DFT results

1. bare Co(0001), reaction Hf(OiPr)4 → C12H27HfO4* + H* (by C-H scission; Hf(OiPr)4 = tetraisopropoxohafnium), 1.47 nm² cell: r2SCAN+rVV10 (remark: this method missed its lab check on barriers) activation energy Ea referenced to the adsorbed state 0.89 eV, apparent activation energy relative to the separated reactants -1.74 eV
2. bare Ru(0001), reaction [C12H28NSi]* + HfCl4 → Cl* + [C12H28NSi]HfCl3* at a full inhibitor layer of (dimethylamino)dimethyl(octyl)silane (bound by SiMe2(nOct)(NMe2) → SiC12H28N* + ½ H2; 1.9 per nm²), less one molecule per cell,, 1.57 nm² cell, gas at 10 Pa: transition-state theory on r2SCAN+rVV10 (remark: not checked against measurements; from a constrained structure, not a true saddle; the product can fall back, so it assumes a further step that takes 1 s; the reference layer relaxed to a lower form; with estimated vibrations) base-10 logarithm of the per-site net rate in s⁻¹ at 150 °C, assuming no competing reactions -7.9, base-10 logarithm of the per-site net rate in s⁻¹ at 250 °C, assuming no competing reactions -8.9, base-10 logarithm of the per-site net rate in s⁻¹ at 350 °C, assuming no competing reactions -9.6
3. adsorbate-free amorphous Al2O3, tricarbonyl(trimethylenemethane)ruthenium adsorbed, cell footprint 1.11 nm²: r2SCAN+rVV10 (remark: one patch of a glass that a learned potential made; the adsorbed molecule has a nearly broken bond) energy change on adsorption of the intact molecule (negative if bound) -1.39 eV
4. pristine W(110), reaction C2H5S2* → C2H5S* + S* at a full inhibitor layer of 1,2-ethanedithiol (bound by ethanedithiol → C2H5S2* + ½ H2; 3.4 per nm²), cell footprint 1.48 nm²: RPBE//r2SCAN+rVV10 (remark: r2SCAN+rVV10 missed its lab check on layers' densities and losses; the products may lie far above their lowest places) energy of reaction to the adsorbed products -0.52 eV
5. clean TiN (100) facet, reaction [C6H5N]H* + AlH3(NMe3) → [C6H5N]AlH2(NMe3)* + H2 (AlH3(NMe3) = trihydrido(trimethylamine)aluminium) at a full inhibitor layer of aniline (bound by aniline → C6H6N* + ½ H2; 4.5 per nm²), cell footprint 1.78 nm²: rev-vdW-DF2//r2SCAN+rVV10 (remark: not checked against measurements) apparent activation energy relative to the separated reactants 2.04 eV, reaction energy to the adsorbed products, relative to the separated reactants 1.10 eV, reaction energy between isolated reactants and isolated products 0.84 eV
6. a-HfO2 (6.7 OH/nm²), reaction O-[C3H9Si]* + Y(MeCp)3 → O-Y(MeCp)2* + [C3H9Si]MeCp (Y(MeCp)3 = tris(methylcyclopentadienyl)yttrium) at a full inhibitor layer of (dimethylamino)trimethylsilane (bound by SiMe3(NMe2) + H* → SiC3H9* + C2H7N; 2.5 per nm²), 1.19 nm² surface unit cell, gas-phase pressure of 10 Pa: transition-state theory on r2SCAN+rVV10 (remark: not checked against measurements; from a constrained structure, not a true saddle; one patch of a glass that a learned potential made; with estimated vibrations) log₁₀ of the Arrhenius prefactor for the surface reaction starting from the adsorbed state, in s⁻¹, at 250 °C 11.1, log10 of the forward rate constant from the adsorbed state (s⁻¹) at 250 °C -25.4
7. Si0.5Ge0.5(100), with OH on each dimer's Si and H on its Ge, on alternate sides of the row, RuO4 adsorbed, 1.22 nm² cell: r2SCAN+rVV10 (remark: a lower, reacted state exists; an electron probably moves on adsorption; one random arrangement of the alloy) shift in the slab cell's dipole moment caused by adsorption (positive end towards vacuum counted as positive) -0.50 e Å, shift in the adsorption energy due to zero-point vibrations 0.01 eV, harmonic adsorption entropy at 250 °C and 1 bar -151 J/(mol K)
8. β-phase Si3N4(0001) covered by 6.0 OH and 6.0 NH per nm², reaction O-H* + MoCl5 → O-MoCl4* + HCl at a full inhibitor layer of bis(dimethylamino)dimethylsilane (bound by SiMe2(NMe2)2 + H* → SiC4H12N* + C2H7N; 2.0 per nm²), 1.50 nm² surface unit cell, gas-phase pressure of 10 Pa: transition-state theory on HSE06-D3(BJ)//r2SCAN+rVV10 (remark: not checked against measurements; the slab has a lower form; with estimated vibrations) Arrhenius activation energy for reaction from the adsorbed state (400 °C) 2.04 eV, log10 of the forward rate constant from the adsorbed state (s⁻¹) at 400 °C -3.1, log10 of the reactive sticking coefficient at 400 °C -16.3
9. wz-CoO(0001) with 5.7 bridging OH nm⁻², as a model of the native oxide on cobalt, reaction MoCl5 → MoCl4* + Cl* at a full inhibitor layer of 3-hexyne (bound by hexyne + H* → C6H11*; 2.8 per nm²), less one molecule per cell,, 1.40 nm² surface unit cell, gas-phase pressure of 10 Pa: transition-state theory on r2SCAN+rVV10 (remark: not checked against measurements; with estimated vibrations) Arrhenius activation energy for reaction from the adsorbed state (400 °C) 0.34 eV, log₁₀ of the Arrhenius prefactor for the surface reaction starting from the adsorbed state, in s⁻¹, at 400 °C 13.2, log10 of the forward rate constant from the adsorbed state (s⁻¹) at 400 °C 10.7, log10 of forward reaction events per site per second at 400 °C, disregarding the reverse reaction 4.1
10. pristine Cu(111), reaction [C3H7O]* + Ru(EtCp)2 → EtCp* + [C3H7O]Ru(EtCp) (Ru(EtCp)2 = bis(ethylcyclopentadienyl)ruthenium) at a full inhibitor layer of isopropanol (bound by iPrOH → C3H7O* + ½ H2; 3.4 per nm²), cell footprint 1.48 nm²: rev-vdW-DF2//r2SCAN+rVV10 (remark: not checked against measurements) reaction energy between isolated reactants and isolated products 2.39 eV
11. pristine Pt(111), reaction C2H3O2* + H2O → AcOH + OH* at a full inhibitor layer of acetic acid (bound by AcOH → C2H3O2* + ½ H2; 7.2 per nm²), cell footprint 1.67 nm²: rev-vdW-DF2//r2SCAN+rVV10 (remark: r2SCAN+rVV10 missed its lab check on layers' densities and losses; a higher saddle may lie on the way; includes a rearrangement of the surface) activation energy Ea referenced to the adsorbed state 0.73 eV
12. dried amorphous SiO2, with strained, exposed Si and 1.4 free OH per nm², reaction O-H* + Hf(NMe2)4 → O-Hf(NMe2)3* + HNMe2 (Hf(NMe2)4 = tetrakis(dimethylamido)hafnium) at a full inhibitor layer of aniline (bound by aniline → C6H6N* + H*; 1.4 per nm²), 1.45 nm² cell, gas at 10 Pa: transition-state theory on optB88-vdW//r2SCAN+rVV10 (remark: not checked against measurements; from a constrained structure, not a true saddle; one patch of a glass that a learned potential made; the slab has a lower form; with estimated vibrations) Arrhenius activation energy for reaction from the adsorbed state (250 °C) 0.72 eV, log10 of the forward rate constant from the adsorbed state (s⁻¹) at 250 °C 6.2, base-10 logarithm of the reverse rate coefficient in s⁻¹ at 250 °C 7.8, log10 of the reactive sticking coefficient at 250 °C 0.0